Calculated properties

| Formula | System | Functional | Remark | ¹⁷O quadrupole coupling constant (C_Q) [MHz] |
|---|---|---|---|---|
| InGaZnO4 in the amorphous state | O atom (bonded to 2 In, 1 Ga and 1 Zn; 2.86 Å from the defect) at an O vacancy (charge +2; the missing O was bonded to 2 In and 2 Zn; nearest metals Zn at 2.0 Å, In at 2.2 Å, In at 2.5 Å, Zn at 2.6 Å and Ga at 3.1 Å) | HSE06 on r2SCAN geometries | such values missed their lab check; a learned potential made the glass; includes a lasting rearrangement of the glass | -1.40 |